Computed values

## MgSiNi3 in Pm-3m
DFT (LDA) results
ΔE_f: 0.08 eV per atom

## WGeSi in Fdd2, No. 43
revPBE results
remark: doubtful: it includes the strain energy of another functional's geometry
ΔE_f: 0.06 eV per atom

## rutile SnO2 in P42/mnm, No. 136, started as Pnnm
DFT-PBEsol results
ΔE_f: -1.78 eV per atom
observed: formation enthalpy -138.8 kcal/mol (rutile)

## SrLi intermetallic in Pm-3m, No. 221
DFT-PBEsol results
ΔE_f: 0.03 eV per atom

## tin phosphide (SnP3) in R-3m, No. 166
DFT-r2SCAN results
ΔE_f: -0.03 eV per atom

## cadmium magnesium sulfide (CdMgS2) in R3m, No. 160
PET-MAD-S 1.6 (machine-learned potential) results
ΔE_f: -1.25 eV per atom

## antiperovskite Ca3PbO in Pm-3m, No. 221
DFT-PBEsol results
ΔE_f: -1.64 eV per atom

## CsK2P in Fm-3m
PET-MAD-S 1.6+D3(BJ) (machine-learned potential) results
ΔE_f: -0.36 eV per atom

## GaAl2PAs2 in Cm
DFT-PBEsol results
ΔE_f: -0.43 eV per atom

## L12 LuPt3 in Pm-3m
DFT (LDA) results
ΔE_f: -1.05 eV per atom

## magnesium zinc oxide (MgZn2O3) in I4/mmm, No. 139
DFT-PBEsol results
ΔE_f: -1.87 eV per atom

## TaW2CN2 in P-6m2, No. 187
DFT-PBEsol results
ΔE_f: -0.68 eV per atom

## RuGe2 in I4/mmm
DFT-PBEsol results
ΔE_f: -0.02 eV per atom

## MoAl2 intermetallic in P6/mmm, No. 191
DFT-PBE results
ΔE_f: -0.14 eV per atom

## LiSbTe2 in R-3m, No. 166
PET-OMAD-S (machine-learned potential) results
ΔE_f: -0.44 eV per atom

## Hf2TiC2N in P3m1, No. 156
DFT-r2SCAN results
ΔE_f: -1.39 eV per atom

## rock-salt InSb in Fm-3m
r2SCAN+rVV10 results
ΔE_f: -0.05 eV per atom
observed: InSb (zincblende, F-43m): formation enthalpy -30.5 kJ/mol, or -0.158 eV/atom (300 K)

## Ca3Ga3Sn2GeH3 in R3, No. 146
PET-OMAD-S (machine-learned potential) results
ΔE_f: -0.45 eV per atom

## La2Bi intermetallic in I4/mmm, No. 139
DFT-PBEsol results
ΔE_f: -0.78 eV per atom

## Hf4Si3GeS4 in I-42m, No. 121
PET-OMAD-S (machine-learned potential) results
ΔE_f: -1.24 eV per atom

## Li3Si in Pm-3m
DFT-PBE results
ΔE_f: -0.09 eV per atom

## Ti2NbCN2 in I4mm, No. 107
DFT-PBE results
ΔE_f: -1.32 eV per atom

## hafnium niobium nitride (HfNbN) in P3m1, No. 156
DFT-PBEsol results
ΔE_f: -1.18 eV per atom

## Al4PSb3 in R3m
DFT-r2SCAN results
ΔE_f: -0.31 eV per atom